DFT results

Crystal & System & Theory & Remark & Nuclear quadrupole coupling constant C_Q of ⁶⁷Zn [MHz] \\
\hline
InGaZnO$_4$ (amorphous, quench rate = 3 K/ps) & Zn atom (bonded to 4 O at 1.89 to 2.02 Å), no defects, quench #7 & HSE06 on r²SCAN geometries & such values missed their lab check; a learned potential made the glass; the sign means little, as η is near 1 & 20.0 \\